Calculated properties

Task: estimate the result of a collision-limit estimate on CCSD(T)//PBE0-D3(BJ) for the gas-phase reaction WOCl4(PH3) → WOCl4 + PH3 (remark: not checked against measurements).
Answer: upper-bound log10 k(p→∞) at 200 °C, with k in s⁻¹ 12.4

Q: What does a collision-limit estimate on PBE0-D3(BJ) give for the gas-phase reaction Mo(PF3)6 → Mo(PF3)5 + PF3 (remark: not checked against measurements)?
A: The upper-bound log10 k(p→∞) at 200 °C, with k in s⁻¹ is 0.1.